r²SCAN+rVV10 predicts that a surface O atom (bonded to 2 Hf, and to Nb of the adsorbate; 0.2 Å above the adsorbate-free surface's top heavy atom) beside reacted NbCl5 (split into Cl4Nb (on Hf and O) and Cl (on Hf)) on bare monoclinic HfO2(-111) (coverage 0.76 per nm²) (remark: other products may be lower) has a min. O-Hf bond distance of 2.16 Å, a longest O–Hf bond length of 2.58 Å and a distance from surface O to the bonded Nb atom of the adsorbate of 1.82 Å.